Simulation summary

We ran rev-vdW-DF2 on CdCl2-type cobalt dichloride and found that its max. atomic spin moment ms is 2.481 Bohr magnetons. As measured, it has an ordered moment of 3.1 μB (rhombohedral, for Co, neutron diffraction).

When the point defect Bi_Mo (site 1 of 2) in NbMo2VO8 in Pmmm (25% Bi-doped) is calculated with AM05, the average DOS within approximately ±0.4 eV of the Fermi level is 0.593 states/eV per atom, the spin polarisation near the Fermi level is 24.69 % and the max. atomic spin moment ms is 1.315 Bohr magnetons.